DFT results

Crystal; Space group; Case; Method; Result
ordered Ge₀.₅Si₀.₅O₂; I4̄, No. 82; biaxially strained by -1.2% in the (110) plane; revTPSS; mean electron mass 0.54 electron masses
MgZnO2; P3m1; -; MACE-MPA-0 (machine-learned potential); volume 12 Å³ per atom
YTeI; -; atomically thin sheet, keeping the BiTeI lattice; GGA-PBEsol; "mean distance to the nearest neighbour 3.023 Å; height between the outermost atoms 3.522 Å; mean distance from the Y site to its 6 nearest neighbours 3.060 Å"
ReSSe; -; sheet; r²SCAN; density of states within about 0.2 eV of the Fermi level 0.548 states/eV per atom